| Crystal | System | Functional | Remark | Result |
|---|---|---|---|---|
| amorphous InGaZnO4 of low density (4.75 g/cm³) | In atom (bonded to 5 O at 2.08 to 2.31 Å), defect-free, quenched sample 4 | LAK on r2SCAN geometries | such values missed their lab check, which had only other elements; a learned potential made the glass | C_Q(¹¹⁵In) 280 MHz |
| α-cristobalite SiO2(101) surface with 4.9 single silanol groups/nm² | reaction O-AlMe2* + NH2 → O-AlMe(CH2)* + NH3 (hydrogen abstraction by a radical; following O-H* + AlMe3 → O-AlMe2* + CH4; the grafted Al is bonded to one O and one OH of the surface), 1.63 nm² supercell | RPBE//r2SCAN+rVV10 | not checked against measurements; depends by tenths of an eV on whether the radical is hydrogen-bonded; depends on whether the radical takes a hydrogen bond | energy barrier relative to the adsorbed reactants 0.17 eV; barrier height measured from the separated reactants -0.01 eV; activation barrier for the reverse reaction, starting from the adsorbed products 0.57 eV; overall ΔE‡ including the desorption step (greatest rise from any state to any that follows it) 0.17 eV |